First-principles data

r2SCAN run on Mo₃Al [Pm3̄n, no. 223], freestanding [100]-oriented nanowire, 0.97 nm in diameter,, 24 atoms/cell, cell formula Al₆Mo₁₈ finished: fractional coordination loss 1 − ⟨Z⟩/Z_bulk of the ideal cut (neighbors within 3.32 Å) = 29 %, fraction of undercoordinated atoms in the ideal bulk-cut structure = 79 %